Calculated properties

* Hf₃SnSe₂S₆ (C2/m): r2SCAN+rVV10 formation energy referenced to the P3̄m1 phases of Sn₂SeS₃ and Hf₂SeS₃ 41.32 meV atom⁻¹